β-Si3N4 (P63/m), Sc on Si's site, charge 0, spin 1/2, about Cs symmetry, nucleus: N with 3 Si at 1.75 to 1.77 Å, 2.83 Å from the atom with the most spin, mean of 2 alike | r²SCAN on HSE06 geometries | quadrupole coupling eQVzz/h of ¹⁴N -1.23 MHz | net spin on the atom (in its Voronoi cell) 0.112 electrons
fluorinated monoclinic HfO2(-111), with 18.3 F per nm², reaction HfCl3* + F* → Hf vacancy + HfFCl3(g) at a top Hf atom (originally bonded to 6 F; already out on the surface, 6.3 Å from its lattice site), in a rebuilt form of the surface, 1.31 nm² cell | r²SCAN+rVV10 (remark: not checked against measurements; the surface has many rebuilt forms, and lower ones may exist; the surface is metastable, as it has a lower form) | desorption energy of the etch product 2.43 eV
GaSb (F-43m), coherent twin boundary on (111), a rotation twin, repeated every 36 Å | HSE06 on r²SCAN geometries (remark: not checked against measurements; a shift away from the gap comes only from the repetition) | calculated band gap narrowing -0.006 eV | valence band edge relative to the perfect crystal's 0.004 eV | conduction band edge relative to the perfect crystal's 0.010 eV
reaction 5 TiCl4(g) + 3 SiCl4(g) + 16 H2(g) → Ti5Si3(s) + 32 HCl(g) | r²SCAN+rVV10//rev-vdW-DF2 (remark: this method missed its lab check, putting depositions too far uphill) | electronic reaction energy 28.00 eV | reaction free energy with each gas at 1 bar (200 °C) 22.19 eV | reaction free energy with each gas at 1 bar (300 °C) 20.95 eV | reaction free energy with each gas at 1 bar (400 °C) 19.73 eV
C2H2 on Si(111) whose top Si atoms each carry one H, non-dissociative adsorption, θ = 0.87 nm⁻² | HSE06-D3//r²SCAN+rVV10 (remark: not checked against measurements) | adsorption energy (negative if bound) -0.15 eV
thermal ALD of W on W(110) from WCl5, then (CH3)3CNH2, doses: 10 Pa for 2 s then 100 Pa for 10 s, with 5 s purges | a mean-field microkinetic model on RPBE//rev-vdW-DF2 (worse than guessing on published processes) (remark: this model missed its lab check; no growth of W; that may be false, as this functional puts deposition too far uphill) | net W growth per cycle (100 °C) 0.00 atoms/nm² | net W growth per cycle (200 °C) 0.00 atoms/nm² | net W growth per cycle (300 °C) 0.00 atoms/nm²
InP(110) clean surface, reaction H2S → SH* + H* (dissociative adsorption), surface supercell of 1.47 nm² | transition-state theory on ωB97M-V//r²SCAN+rVV10 (remark: r2SCAN+rVV10 missed its lab check on barriers) | log10 of the rate constant of crossing the barrier in s⁻¹ (from the adsorbed state, 300 °C) 4.1 | log10 of the rate constant of crossing the barrier in s⁻¹ (from the adsorbed state, 400 °C) 5.5
transition state of the gas-phase protolysis Ir(EtCp)(CO)2 + HCOOH → Ir(HCOO)(CO)2 + EtCpH, singlet path; EtCpH: 1-ethylcyclopentadiene | ωB97X-D3(BJ) | Ir-C distance (breaking bond) 2.36 Å | Ir-C Mayer bond order (breaking bond) 0.83 | H-O distance (breaking bond) 1.20 Å | H-O Mayer bond order (breaking bond) 0.48 | Ir-O distance (forming bond) 2.12 Å | Ir-O Mayer bond order (forming bond) 0.37